DFT results

Compound; System; Functional; Remark; ε(+1/0) relative to the valence band maximum of bixbyite In2O3 [eV]
Zn_In + H near the a-Al2O3/bixbyite-In2O3(001) interface; 3.9 Å into the bixbyite In2O3 from interface 1; hybrid DFT (HSE06); "one site in one model; a metastable level; its depth differs with its charge; this method missed its lab check"; 0.15